Ta₅Ni₈ [R-3m] by GGA-PBEsol (remark: without LO-TO splitting) → top optical phonon 381 cm⁻¹